DFT results

Within r2SCAN, Bi2GeO5 in Cmc21 is found to have a refractive index for light polarized along the a axis of 2.145, a nb of 2.217 and an index of refraction for c-polarized light of 2.234.

Within r2SCAN, GaSiPS in P3m1, no. 156 is found to have a refractive index n⊥ for polarisation normal to c of 2.819 and an index of refraction for c-polarized light of 2.331.

Within r2SCAN, BeSeO3·H2O in P212121, no. 19 is found to have a refractive index for light polarized along the a axis of 1.617, a nb of 1.709 and an index of refraction for c-polarized light of 1.688.

huntite-type TmAl3B4O12 was studied in r2SCAN, where its refractive index n⊥ for polarisation normal to c equals 1.775 and its index of refraction for c-polarized light equals 1.702.

Within r2SCAN, ordered Cd0.5Zn0.5Te0.75Se0.25 in C2, no. 5 is found to have a n for E ∥ (θ = 85° from z, φ = 180° from x) of 2.713, a n for E ∥ (θ = 5° from z, φ = 0° from x) of 2.741 and a nb of 2.741.

AgCd2GaTe4 in I-42m was studied in r2SCAN, where its refractive index n⊥ for polarisation normal to c equals 2.918 and its index of refraction for c-polarized light equals 2.913.

La4As2O4S5 in P1, no. 1 was studied in r2SCAN, where its n for E ∥ (θ = 87° from z, φ = −130° from x) equals 2.320, its n for E ∥ (θ = 43° from z, φ = −37° from x) equals 2.393 and its n for E ∥ (θ = 47° from z, φ = 136° from x) equals 2.483.

Experiment gives Na2Al2Si3O10·2H2O (Fdd2) a refractive index of 1.49 (natrolite, at 589 nm) and a refractive index of 1.48 (natrolite, mean of principal indices). Na2Al2Si3O10·2H2O in Fdd2, no. 43 was studied in r2SCAN, where its refractive index for light polarized along the a axis equals 1.479, its nb equals 1.482 and its index of refraction for c-polarized light equals 1.491.